{"compound": "amorphous phase of In-Ga-Zn-O with 1:4:1 cation stoichiometry", "system": "O atom (bonded to 1 In, 1 Ga and 2 Zn; 2.65 Å from the defect) at an O vacancy holding one H (charge -1; as H on metal; the missing O was bonded to 1 In and 2 Ga; nearest metals Ga at 1.5 Å, In at 1.6 Å, Ga at 2.3 Å, Ga at 3.3 Å and Zn at 3.6 Å)", "method": "r2SCAN", "remark": "such values missed their lab check; a learned potential made the glass; metals trap two of the electrons, and in HSE06 such forms are almost never as stable as charge +1", "¹⁷O quadrupole coupling constant (C_Q) [MHz]": 2.29, "quadrupolar asymmetry parameter η_Q": 0.54}